First-principles data

α-cristobalite SiO2(101) with 4.9 F per nm², etch step (*O)SiF3 + HF(g) + NH3(g) → *OH + NH3(g) + SiF4(g) (HF breaking the last Si-O back bond, with NH3 as the proton's relay; once the site has reacted with 2 HF), 1.63 nm² cell
functional: transition-state theory on RPBE//r2SCAN+rVV10
remark: r2SCAN+rVV10 missed its lab check on barriers; a barrierless path may exist; a higher saddle may lie on the way; the saddle covers only a later part of the step
log10 of the rate constant of crossing the barrier in s⁻¹ (from the start of the path, 25 °C): 6.4
log10 of the rate constant of crossing the barrier in s⁻¹ (from the start of the path, 250 °C): 9.2
log10 of the rate constant of crossing the barrier in s⁻¹ (from the start of the path, 600 °C): 10.7